Computed values

The recoil ejection of Cl from the surface of bare p(2×2) buckled-dimer (100) surface of silicon modified by adding 13.5 chlorine atoms per square nanometer (kick along the outward normal to the Cl atom, which has 1 Cl-Si bond to the surface and is outermost, 1.18 nm² cell at 0 K) was studied in r2SCAN molecular dynamics (remark: not checked against measurements), where its outward kinetic energy left to the Cl once it has escaped (estimated after a recoil of 5.748 eV) equals 0.08 eV and its outward kinetic energy left to the Cl once it has escaped (estimated after a recoil of 6.39 eV) equals 1.03 eV.